DFT results

At the r2SCAN+rVV10 level, ordered CoTe0.5Se0.5 (space group No. 187) shows a crystal density of 7.89 g/cm^3, an E_compound − E_competing phases of 97 meV/atom, an E_coh per atom of 3.92 eV per atom and a Fermi-level density of states of 0.53 per eV per atom.